Computed values

r2SCAN predicts that orthorhombic CrCu$_2$Se$_4$Si (Pmn2$_1$) ((100)-plane biaxial strain: +3.6%) has a V/N of 22.2 Å3/atom.
PBEsol predicts that tetragonal MgNa$_2$Se$_4$Si (I$\bar{4}$2m) has a formation energy of -0.85 eV per atom.
PBEsol predicts that tetragonal Al$_3$CuRh (I4mm) has a density of electronic states g(E) within roughly 0.2 eV on either side of the Fermi level of 0.386 states/eV per atom.
HSE06@PBE gives cubic AgBiBr$_6$Rb$_2$ (Fm$\bar{3}$m) (uniaxial strain ε = +1% along [111]) a theoretical electronic band gap of 2.13 eV.
r2SCAN gives trigonal N$_6$VW$_5$ (P3m1) (remark: doubtful: the cell is unstable against strain in DFT) a bulk elastic modulus of 307 GPa.
WC gives monoclinic Ag$_2$CuS$_2$ (P2$_1$/c) (pressurized to 8 GPa) a density of electronic states g(E) within roughly 0.2 eV on either side of the Fermi level of 0.379 states/eV per atom.
PBEsol predicts that LiCd2AlSe4 (I-4) (remark: without LO-TO splitting) has a highest optical phonon frequency at Γ of 369 cm⁻¹.
HLE17 predicts that orthorhombic O$_2$Sr (Pnma) ((010)-plane biaxial strain: +1%) has a theoretical electronic band gap of 3.79 eV.
LAK gives MgO$_3$Si post-perovskite a median of the optical transition energies of 14.77 eV.
PET-OMat-S (machine-learned potential) predicts that rhombohedral Rh$_3$Te$_2$ (R32) has a bulk elastic modulus of 105 GPa.
r2SCAN predicts that monoclinic HfN$_4$Ti$_2$Y (P2/m) has a density of electronic states g(E) within roughly 0.2 eV on either side of the Fermi level of 0.378 states/eV per atom.
r2SCAN gives monoclinic BC$_2$Ru$_3$Sc$_6$Zn$_3$ (C2/m) a theoretical electronic band gap of 0.00 eV.
TM gives monoclinic Se$_4$Ti$_3$ (C2/m) (pressurized to 4 GPa) a density of electronic states g(E) within roughly 0.2 eV on either side of the Fermi level of 0.692 states/eV per atom and a spin polarization P close to the Fermi level of 6.59 %.
r2SCAN predicts that ScPd2Ga (Cmcm) (remark: doubtful: it includes the strain energy of another functional's geometry) has a formation energy of -0.88 eV per atom.
PBEsol predicts that triclinic ordered BeGe$_{0.5}$Si$_{0.5}$As$_2$ (P1) has a V/N of 19.3 Å3/atom.
SOGGA11 gives Pb2CdSnSe2S2 (Pm) (+1.6% biaxial strain in the (100) plane, other dimensions held) a strain-induced change in total energy of 4.325 meV/atom and a direction-averaged in-plane stress σ$_{ip}$ (positive for tension) of 2.038 GPa.
PET-MAD-S 1.6 (machine-learned potential) predicts that orthorhombic ordered W$_{0.75}$Mo$_{0.25}$O$_3$ (Pmmm) ((010)-plane biaxial strain: -1.6%) has a strain-induced change in total energy of 9.298 meV/atom and a direction-averaged in-plane stress σ$_{ip}$ (positive for tension) of -6.987 GPa.
r2SCAN+D3(BJ) predicts that C8H12S4 (P-1) (at 1.5 GPa) has a V/N of 9.9 Å3/atom.
LDA gives Zr2VN3 (Immm) a density of electronic states g(E) within roughly 0.2 eV on either side of the Fermi level of 0.582 states/eV per atom, a largest on-site spin moment of 0.002 μ_B and a spin polarization P close to the Fermi level of 27.26 %.
HSE06 predicts that Rb2GeClBr5 (I4mm) has an electron effective mass m* of 0.44 m₀.
HSE03 gives chalcopyrite BeCN$_2$ a theoretical smallest valence-to-conduction band gap at the same k-point of 4.934 eV.
revTPSS predicts that cubic AlLa$_2$ScSe$_6$ (Fm$\bar{3}$m) has a theoretical smallest valence-to-conduction band gap at the same k-point of 0.834 eV.
LDA predicts that Rh2AgGe (Fm-3m) has a theoretical electronic band gap of 0.00 eV.
r2SCAN-L gives rhombohedral ordered In$_{0.2}$Al$_{0.8}$P$_{0.8}$Sb$_{0.2}$ (R3m) ((0001)-plane biaxial strain: +1%) a theoretical electronic band gap of 0.71 eV.
r2SCAN+SOC predicts that Ti2MoGe6 (C222) (-0.5% biaxial strain in the (001) plane) has a density of electronic states g(E) within roughly 0.2 eV on either side of the Fermi level of 0.311 states/eV per atom, a strain-induced change in total energy of 0.765 meV/atom and a direction-averaged in-plane stress σ$_{ip}$ (positive for tension) of -1.640 GPa.
r2SCAN+D3(BJ) predicts that CCl3F3Si (C2/m) (+0.8% uniaxial strain along [100]) (remark: doubtful) has a harmonic average of the effective mass of holes over crystal directions of 2.697 m₀.
PBEsol gives rhombohedral ordered Cd$_{0.8}$Zn$_{0.2}$Se (R$\bar{3}$m) a density of electronic states g(E) within roughly 0.2 eV on either side of the Fermi level of 0.309 states/eV per atom.
vdW-DF2 gives monoclinic C$_2$O$_4$Pb (C2/c) (+1.6% (010) biaxial strain, out-of-plane dimension fixed) (remark: doubtful) a harmonic average of the effective mass of holes over crystal directions of 1.601 m₀.
PBEsol gives monoclinic ordered ZnSn$_{0.5}$Ge$_{0.5}$P$_2$ (C2) (C2 ordered phase) a harmonic average of the effective mass of holes over crystal directions of 0.182 m₀ and a configurational energy (I$\bar{4}$ ordering taken as zero) of 3.153 meV/atom.
HSE06 gives Si5C3 (P-4m2) (remark: doubtful: it includes the strain energy of another functional's geometry) a formation energy of 0.92 eV per atom.
MACE-MPA-0 (machine-learned potential) predicts that InAlBi2 (Amm2) has a V/N of 36.2 Å3/atom.
r2SCAN gives rhombohedral Bi$_2$GaLaO$_6$ (R3) (at the lattice parameters of Bi$_2$LaAlO$_6$) a median of the optical transition energies of 6.591 eV.